Simulation summary

formula & symmetry & case & method & remark & result \\
\hline
titanium vanadium molybdenum nitride (TiVMo$_2$N$_4$) & P$\bar{6}$m2 & - & r²SCAN & - & volume per atom 9.5 A^3/atom \\
KCrC$_4$H$_4$O$_{10}$ & C2/m & neutral O-site vacancy (site 1 of 3), periodic cell with 40 atoms & r²SCAN & - & total spin magnetic moment of the cell 6 μB; largest atomic spin magnetic moment 2.545 μB \\
hafnium germanide (Hf$_3$Ge$_2$) & P4/mbm & Fe dopant on a Ge site, 1 out of 12 & r²SCAN & - & unit cell dimension a 7.091 Å; unit-cell edge length c 3.711 Å; average distance from the dopant site to its 9 nearest neighbors 2.702 Å; ΔV/V (per-atom volumes) -0.489 % \\
barium iridium platinum germanide (Ba$_2$IrPt$_3$Ge$_4$) & P$\bar{4}$m2 & neutral Ba interstitial, 30-atom simulation cell, with respect to the elemental phases & r2SCAN+SOC & doubtful: it includes the strain energy of another functional's geometry & ΔE$_f$ 3.55 eV \\
lanthanum platinum germanide (LaPtGe$_2$) & P2$_1$/m & - & r²SCAN & - & DOS within ~0.4 eV of E$_F$ 0.368 states/eV per atom \\
rhodium palladium arsenide (RhPdAs) & - & slab model of the (10$\bar{1}$0) surface, around 11 Å in thickness, indices relative to the ordered structure's axes, outermost Pd exchanged for Cu & SOGGA & - & DOS within ~0.2 eV of E$_F$ 0.435 states/eV per atom \\
Bi$_2$O$_2$Se & I4/mmm & - & CAM-B3LYP & - & computed largest spacing between adjacent energy levels near the Fermi level 3.660 eV; computed occupied-unoccupied gap 3.660 eV \\
CsRbNa2SeS & Imm2 & - & BLYP & doubtful: it includes the strain energy of another functional's geometry & enthalpy of mixing ΔH$_{mix}$ from the P4mm end members CsRbNa$_2$S$_2$ and CsRbNa$_2$Se$_2$ 2.617 meV/atom \\